{"formula": "interface of InAs0.75P0.25 with InAs0.375P0.625, coherently strained to (001)-oriented InP", "xc": "HSE06 + SOC", "conduction band offset of InAs0.375P0.625 with respect to InAs0.75P0.25 [eV]": 0.176, "valence band offset of InAs0.75P0.25 with respect to InAs0.375P0.625 [eV]": 0.210, "theoretical bandgap of InAs0.75P0.25 [eV]": 0.570, "theoretical bandgap of InAs0.375P0.625 [eV]": 0.956}
{"formula": "In0.0625Ga0.9375As0.5Sb0.5/AlAs on In0.125Al0.875As(001)", "xc": "HSE06 + SOC", "conduction band offset of AlAs with respect to In0.0625Ga0.9375As0.5Sb0.5 [eV]": -0.0267, "valence band offset of In0.0625Ga0.9375As0.5Sb0.5 with respect to AlAs [eV]": 1.17, "theoretical bandgap of In0.0625Ga0.9375As0.5Sb0.5 [eV]": 0.770, "theoretical bandgap of AlAs [eV]": 1.91}
{"formula": "interface of In0.625Ga0.375As0.8125P0.1875 with In0.375Al0.625As, coherently strained to (001)-oriented InP", "xc": "HSE06 + SOC", "conduction band offset of In0.375Al0.625As with respect to In0.625Ga0.375As0.8125P0.1875 [eV]": 0.669, "valence band offset of In0.625Ga0.375As0.8125P0.1875 with respect to In0.375Al0.625As [eV]": 0.217, "theoretical bandgap of In0.625Ga0.375As0.8125P0.1875 [eV]": 0.725, "theoretical bandgap of In0.375Al0.625As [eV]": 1.61}
{"formula": "interface of ZnS0.5Te0.5 with Al0.75Ga0.25P, coherently strained to (110)-oriented GaAs0.71P0.29", "xc": "HSE06 + SOC", "remark": "this method failed a lab check: barrier for electrons", "conduction band offset of Al0.75Ga0.25P with respect to ZnS0.5Te0.5 [eV]": -0.417}
{"formula": "Zn0.375Cd0.625Se/Zn0.1875Mg0.8125S0.1875Se0.8125 on InP(001)", "xc": "HSE06 + SOC", "conduction band offset of Zn0.1875Mg0.8125S0.1875Se0.8125 with respect to Zn0.375Cd0.625Se [eV]": 0.926, "valence band offset of Zn0.375Cd0.625Se with respect to Zn0.1875Mg0.8125S0.1875Se0.8125 [eV]": 0.734, "theoretical bandgap of Zn0.375Cd0.625Se [eV]": 1.62, "theoretical bandgap of Zn0.1875Mg0.8125S0.1875Se0.8125 [eV]": 3.28}
{"formula": "In0.4375Ga0.5625As/In0.6875Al0.3125P on In0.25Ga0.75As(001)", "xc": "HSE06 + SOC", "conduction band offset of In0.6875Al0.3125P with respect to In0.4375Ga0.5625As [eV]": 0.674, "valence band offset of In0.4375Ga0.5625As with respect to In0.6875Al0.3125P [eV]": 0.668, "theoretical bandgap of In0.4375Ga0.5625As [eV]": 0.747, "theoretical bandgap of In0.6875Al0.3125P [eV]": 2.09}
{"formula": "interface of In0.3125Al0.1875Ga0.5N with AlN, coherently strained to (0001)-oriented GaN", "xc": "HSE06 + SOC", "conduction band offset of AlN with respect to In0.3125Al0.1875Ga0.5N [eV]": 2.01, "theoretical bandgap of In0.3125Al0.1875Ga0.5N [eV]": 2.33, "theoretical bandgap of AlN [eV]": 5.08}
{"formula": "interface of In0.625Al0.25Ga0.125As with In0.5Al0.5As0.25P0.75, coherently strained to (001)-oriented InP", "xc": "HSE06 + SOC", "conduction band offset of In0.5Al0.5As0.25P0.75 with respect to In0.625Al0.25Ga0.125As [eV]": 0.523, "valence band offset of In0.625Al0.25Ga0.125As with respect to In0.5Al0.5As0.25P0.75 [eV]": 0.382, "theoretical bandgap of In0.625Al0.25Ga0.125As [eV]": 0.924, "theoretical bandgap of In0.5Al0.5As0.25P0.75 [eV]": 1.83}